Calculated properties

| crystal | symmetry | functional | remark | energy of mixing from MgInCl3 and MgInBr3 in the Pm-3m structure [meV/atom] |
|---|---|---|---|---|
| In₂Mg₂BrCl₅ | #139 | r2SCAN | doubtful: the cell and its end members may not have kept one structure | 1.725 |